DFT results

perovskite-type SrHfO₃ in which cadmium replaces 1 of the strontium atoms in 8 formula units, unstressed P4̄m2 cell, pseudocubic setting a ≤ b ≤ c, monodomain, constant strain, 0 K by DFT-LDA (remark: not checked against measurements) -> large-signal permittivity along c over ±1 MV/cm 51.3, P_ind along c (E = 1 MV/cm) 4.46 μC/cm², ESD at 1 MV/cm along c 2.15 J/cm³
perovskite-type SrZrO₃ in which cerium replaces 1 of the zirconium atoms in 8 formula units, unstressed P1̄ cell, pseudocubic setting a ≤ b ≤ c, monodomain, constant strain, 0 K by DFT-LDA (remark: not checked against measurements) -> a-axis relative permittivity between −1 and +1 MV/cm 37.8, a-axis polarisation induced by a field of 1 MV/cm 3.26 μC/cm², energy-storage density W at E = 1 MV/cm (E ∥ a) 1.63 J/cm³
Sb-doped anatase TiO₂ (4 Sb on Ti sites and 1 Ti vacancy per 12 formula units), minimum-energy configuration among those examined, no residual stress, sp. gr. P1, anatase parent-cell axes (a ≤ b), monodomain at constant strain and 0 K by DFT-LDA (remark: the same calculation in r2SCAN+rVV10 missed its lab check) -> a-axis relative permittivity between −1 and +1 MV/cm 22.8, a-axis polarisation induced by a field of 1 MV/cm in the less polarisable sense 1.93 μC/cm², volumetric energy density on charging to 1 MV cm⁻¹ in the dielectrically stiffer sense along a 0.96 J/cm³, induced dipole moment per unit volume along a at 1 MV/cm (softer bias polarity) 1.94 μC/cm², energy storage density (ESD) at 1 MV/cm in the softer of the ±a directions 0.97 J/cm³